Simulation summary

We ran HSE06 on N on O's site in amorphous Ga-Zn oxide (Ga:Zn = 1:2) (remark: a learned potential made the glass; not checked against measurements, and a related check on crystals missed) and found that its σ of ε(+1/-1) over sites is 0.26 eV and its intersite standard deviation of the height of the (+1/-1) level above the top of the valence band is 0.29 eV.

We ran rev-vdW-DF2 on solid Pb(C13H22NS2)2 (C13H22NS2 has SMILES S=C([S-])N(C1CCCCC1)C1CCCCC1) (molecular crystal, space group P21/c, Z = 4 in the primitive cell) and found that its density is 1.686 g/cm^3 and its lattice repeat distance along the unique axis is 9.929 Å.